Simulation summary

With HSE06, we obtain for Si on C's site near the interface of nitrided SiO2 on the polar faces of 4H-SiC (0.7 Å into the 4H-SiC from interface 1, the Si face, (0001), of 4H-SiC against nitrided SiO2, at a site bonded to 4 Si) (remark: one site in one model; includes a wider rearrangement of the stack; this method missed its lab check) a transition level above valence band of 4H-SiC (+2/+1) of 0.02 eV, a transition level below conduction band of 4H-SiC (+2/+1) of 3.11 eV, a transition level above valence band of amorphous SiO2 (+2/+1) of 2.57 eV, a transition level below conduction band of amorphous SiO2 (+2/+1) of 4.90 eV, a transition level above valence band of 4H-SiC (+1/0) of 1.35 eV and a transition level below conduction band of 4H-SiC (+1/0) of 1.79 eV.